Simulation summary

LAK ΔSCF on r²SCAN geometries gives a Zn atom (neighbours O at 1.90, 1.93 and 2.08 Å; H at 1.68 Å; nearest metal Ga at 3.05 Å; 1.68 Å from the defect) at an O vacancy with one H 4.0 Å away (charge -1; as H on metal; the missing O was bonded to 2 Ga and 2 Zn; the metals nearest to the vacant site are Ga at 1.3 Å, Zn at 1.8 Å, Zn at 2.0 Å, Zn at 3.1 Å and Ga at 3.6 Å) in a-In–Ga–Zn–O with cation ratio In:Ga:Zn = 1:3:6 (remark: not checked against measurements; a learned potential made the glass; metals trap two of the electrons, and in HSE06 such forms are almost never as stable as charge +1; includes a lasting rearrangement of the glass; without the cell's charged background, about 0.2 eV higher per unit of positive charge) a core-level Zn 2p binding-energy shift (relative to its element's mean in the defect-free film) of -0.38 eV. G0W0@ωB97X-D3(BJ)//ωB97X-D3(BJ) predicts that gaseous tBu-dad (name: 1,4-di-tert-butyl-1,4-diazabutadiene) has a binding energy of occupied level 7 (counted from the highest, with levels of like energy grouped) of 13.0 eV, a binding energy of occupied level 8 (counted from the highest, with levels of like energy grouped) of 13.2 eV, a binding energy of occupied level 9 (counted from the highest, with levels of like energy grouped) of 13.4 eV, a binding energy of occupied level 10 (counted from the highest, with levels of like energy grouped) of 14.0 eV, a binding energy of occupied level 11 (counted from the highest, with levels of like energy grouped) of 14.7 eV and a binding energy of occupied level 12 (counted from the highest, with levels of like energy grouped) of 15.3 eV. r²SCAN on HSE06 geometries predicts that Hf on Ge's site next to a vacancy of Ge in α-quartz GeO2 (space group P3121) (charge -1, spin 1/2, about C1 symmetry, nucleus: O with 1 O at 1.31 Å and 1 Hf at 2.57 Å, part of the defect and with the most spin) has a quadrupole coupling eQVzz/h of ¹⁷O of 17.3 MHz and a net spin on the atom (in its Voronoi cell) of 0.636 electrons. LAK on r²SCAN geometries predicts that a Ga atom (bonded to 5 O; to 4 O without the defect; 3.64 Å from the defect) at an O vacancy (charge 0; the missing O was bonded to 3 Ga; nearest metals Ga at 1.4 Å, Ga at 1.7 Å, Ga at 2.3 Å, Ga at 3.3 Å and Ga at 3.4 Å) in Ga2O3 in the amorphous phase (remark: such values missed their lab check; a learned potential made the glass; includes a lasting rearrangement of the glass) has a quadrupole coupling C_Q of ⁷¹Ga of -24.0 MHz. B3LYP-D4/C-PCM predicts that the first transition state in the aqueous cleavage of the Si-O bond of Si(OSiH3)(CH3)2-OSiH3 (a cluster model of a low-k organosilicate) by F⁻ with NH4⁺ (3 further explicit waters, etchant at 1 mol/L, its parts already together, associative path; at this point: Si-F forms) has a Si-O distance (bond to the leaving group) of 1.693 Å, a magnitude of the imaginary frequency of 94 cm-1, a Si-F distance (forming bond) of 2.127 Å and an angle between the forming bond and the bond to the leaving group of 81 degrees. HSE06//r²SCAN+rVV10 predicts that the reaction O(surface) + 1/2 S2(g) → S(surface) + 1/2 O2(g) on initially bare α-quartz SiO2(0001), closed by siloxane bridges, after replacing 7.0 O per nm² by S (1.44 nm² cell) (remark: not checked against measurements) has a mean reaction energy (from zero up to this coverage) of 2.92 eV. r²SCAN predicts that an additional gallium atom in the amorphous Ga2O3 matrix (charge +3, mean over cells) (remark: not checked against measurements; a learned potential made the glass; a lower path may be missing) has a barrier to migrate 10 Å from its lowest site of 3.20 eV. r²SCAN with a full core hole gives an O atom (neighbours Ga at 1.84 Å (which has 3 O), Ga at 1.86 Å (4 O), Zn at 1.87 Å (4 O); 2.96 Å from the defect) at an O vacancy (charge 0; the missing O was bonded to 3 Ga; nearest metals Ga at 1.5 Å, Ga at 1.6 Å, Ga at 2.2 Å, Ga at 3.4 Å and Ga at 3.7 Å) in amorphous gallium-zinc oxide (5:1 Ga:Zn) (1 eV broadening, energy scale calibrated to ZnO's measured peak) (remark: such values missed their lab check; a learned potential made the glass) an onset of the O K-edge absorption (where the cross-section reaches 0.25 Mb) of 532.90 eV, a centroid of the O K-edge absorption (over 528 to 548 eV) of 538.86 eV, a peak energy of the O K-edge absorption (1st of 3 peaks) of 535.2 eV, a peak energy of the O K-edge absorption (2nd of 3 peaks) of 537.2 eV and a peak energy of the O K-edge absorption (3rd of 3 peaks) of 545.7 eV. LDA predicts that a two-dimensional SiS monolayer with the SnS-type lattice (relaxed from a polar start) (remark: not checked against measurements; the polarization's branch is taken from another method; another form is lower than the polar one) has an in-plane 2D polarization of 632 pC/m and an effective charge of a metal atom over its polar displacement of 4.3 e. r²SCAN predicts that an arsenic dangling bond backed by two Ga atoms and one As atom, near an Al2O3/GaAs(001) (As-terminated) interface (1.6 Å into the GaAs from interface 2, the lower As-terminated (001) face of GaAs against Al2O3, total charge 0, reaction: As• + NH3 → As-NH2 + H) (remark: one path at one site in one model; the released atom ends up bonded, not free; an end point may not be fully relaxed; the bonds that change differ from those named; more than one step, with one saddle converged; the path dips below its start; the reactants have a lower arrangement; not checked against measurements) has a forward barrier of 0.41 eV. LAK on r²SCAN geometries predicts that a hydroxyl's H at interstitial H (charge -1; with two electrons trapped on metals) in amorphous indium-zinc oxide (1:3 In:Zn) (remark: such values missed their lab check, which had only other elements; a learned potential made the glass; most sites may ionize in a larger cell; most sites include a lasting rearrangement of the glass; most sites are probably less stable than at charge +1) has a size of the quadrupole coupling C_Q of ²H (mean over the 7 sites where its O is bonded to 3 Zn) of 0.233 MHz. rev-vdW-DF2 gives SiH4(a) → SiH3(a) + H(a) on the Ru(10-15) surface with a preadsorbed oxygen density of 8.9 atoms/nm² (1.35 nm² cell) (remark: this method missed its lab check on clean surfaces' barriers; the layer rearranges into a higher form than its reference, and a lower one may exist; the search may have missed a lower arrangement of the layer; the saddle is mainly another motion than the bond's breaking) a reverse activation barrier from the separately adsorbed products of 0.99 eV and an energy of the transition state relative to the gas-phase reactant of -1.06 eV. HSE06 gives a Si vacancy with N in place of C beside it near the interface of nitrided SiO2 on the polar faces of 4H-SiC (3.2 Å into the 4H-SiC from interface 1, the Si face, (0001), of 4H-SiC against nitrided SiO2) (remark: one site in one model; this method missed its lab check) a transition level above valence band of 4H-SiC (-1/-2) of 2.10 eV and a transition level above valence band of 4H-SiC (-2/-3) of 2.75 eV. r²SCAN gives In_Zr in a-ZrB2 (mean over sites) (remark: not checked against measurements; a learned potential made the glass) a substitution energy (against bulk In and bulk Zr) of 3.27 eV. G0W0@ωB97X-D3(BJ)//ωB97X-D3(BJ) gives gaseous Ni(dmamp) (name: (1-dimethylamino-2-methyl-2-propoxo)nickel) (remark: not checked against measurements) a binding energy of occupied level 37 (counted from the highest, with levels of like energy grouped) of 29.3 eV. r²SCAN+rVV10 predicts that monoclinic (P21/c) ZrO2 with Al on 12.5% of the cation sites and compensating vacancies on 3.12% of the O sites, with the dopants filling adjacent cation planes in turn, normal to the polar phase's b axis (stress-free, Zr28Al4O62 cell) (remark: not checked against measurements; the polar phase is strongly distorted; the monoclinic phase is strongly distorted) has an energy relative to the polar Pca21 phase of -31.5 meV per formula unit. harmonic transition-state theory on RPBE//rev-vdW-DF2 predicts that AlCl dissociation (AlCl* → Al* + Cl*) on RhAl(110), Al/Rh terminated, at a P precoverage of 7.9 per nm² (1.01 nm² cell) (remark: the layer has a lower arrangement that the search missed; the barrier may be too high, as the path starts above the reactants' lowest state; the surface itself rearranges; counts from the reactant's rearranged layer; the top may be too high, as its layer is in a higher form than the reactant's; the search may have missed a lower arrangement of the layer) has a log10 of the reaction probability per collision from the gas (300 °C) of -9.2. r²SCAN predicts that Pt (space group Fm-3m, No. 225) (in tension along [100], other stresses relaxed) (remark: a lower, probably false magnetic state was set aside; past the first instability in r2SCAN) has a strain energy (at 37.5% tensile strain) of 650.5 meV/atom and a strain energy (at 40% tensile strain) of 707.4 meV/atom. r²SCAN + T-matrix and Boltzmann transport gives Sc on C's site in 4H-SiC (space group P63mc) (4H polytype, hexagonal (h) C site, charge +3, 2 unpaired electrons, Sc relaxed off the site, like an interstitial beside a vacancy, no free-carrier scattering, averaged over directions) (remark: this method missed its lab check on dopants that give free carriers; the defect's scattering is probably a little low; leaves out scattering by the defect's spin or reorientation; rough, as it's largely extrapolated to long waves) a lattice thermal conductivity at 300 K (1e21 defects/cm³) of 54.6 W/(m K). harmonic transition-state theory on optB88-vdW//rev-vdW-DF2 gives the reaction SiH4* → SiH3* + H* on Si-terminated MnP-type RhSi(011) (axes b < a < c) precovered with 8.8 Cl per nm² (1.58 nm² cell) (remark: the same calculation in rev-vdW-DF2 missed its lab check on clean surfaces' barriers; the saddle is mainly another motion than the bond's breaking) a log10 of the forward rate constant in s⁻¹ (200 °C) of 6.2, a log10 of the forward rate constant in s⁻¹ (300 °C) of 7.0, a log10 of the forward rate constant in s⁻¹ (400 °C) of 7.5 and a log10 of the backward rate constant in s⁻¹ (300 °C, per site at unit coverages) of 2.7. rev-vdW-DF2 predicts that CH4 adsorbed on Al-terminated γ-TiAl(110) precovered with 10.2 CH3 per nm² (1.37 nm² cell) (remark: the surface itself rearranges; the layer rearranges into a lower form than its reference; may include a further rebuilding of the surface) has a net Bader charge on the adsorbate of -0.01 e, a work function change on adsorption of -0.01 eV and a highest harmonic wavenumber of the adsorbate of 3058 cm-1. DD-r²SCAN gives Be on B's site next to Si on B's site in BN (space group F-43m) (in its lowest form at each charge) (remark: not checked against measurements) a relaxation volume (charge 0) of 9.0 Å³, a slope of the formation energy with tensile biaxial strain in the (001) plane (charge 0, minimum over orientations) of -369 meV/%, a slope of the formation energy with tensile biaxial strain in the (001) plane (charge 0, maximum over orientations) of -345 meV/%, a slope of the formation energy with tensile strain under uniaxial stress along [110] (charge 0, minimum over orientations) of -194 meV/% and a slope of the formation energy with tensile strain under uniaxial stress along [110] (charge 0, maximum over orientations) of -166 meV/%. PBEsol predicts that ideal, defect-free fcc Cu (pulled normal to (22-1) at 0 K with the lateral lattice held and no shear, in its smallest cell, which allows no slip, tension positive) has a normal stress (at 18% strain) of 23.1 GPa, a normal stress (at 21% strain) of 23.8 GPa, a normal stress (at 24% strain) of 24.2 GPa, a normal stress (at 25.5% strain) of 24.2 GPa, a normal stress (at 26.25% strain) of 24.2 GPa and a normal stress (at 27% strain) of 24.1 GPa. r²SCAN gives a Ga atom (neighbours O at 1.80, 1.89 and 1.92 Å; H at 1.59 and 2.01 Å; nearest metal Ga at 2.91 Å; 1.59 Å from the defect) at an O vacancy holding two H (charge 0; as two H on metals; the missing O was bonded to 2 In and 1 Ga; nearest metals Ga at 1.8 Å, In at 2.1 Å, In at 2.5 Å, Ga at 3.0 Å and Zn at 3.0 Å) in a-In–Ga–Zn–O with cation ratio In:Ga:Zn = 2:3:1 (remark: such values missed their lab check; a learned potential made the glass) a quadrupole coupling C_Q of ⁷¹Ga of 16.3 MHz and a field-gradient asymmetry η of 0.72.